Compound  Space group  Theory  Magnetic anisotropy constant K [MJ/m³]  E_MAE [meV per magnetic atom]
V-Cr compound V7Cr  I4/mmm  r2SCAN + SOC  0.0035  0.0011